Simulation summary

## enargite-type copper thiophosphate, +1.6% (001) biaxial strain
DFT (r2SCAN) results
energy relative to the unstrained cell: 4.619 meV/atom
mean in-plane stress, positive in tension: 2.633 GPa

## Al₂O₆W (#162), -2.4% (0001) biaxial strain
PET-OMat-S (machine-learned potential) results
energy relative to the unstrained cell: 16.39 meV/atom
mean in-plane stress, positive in tension: -11.66 GPa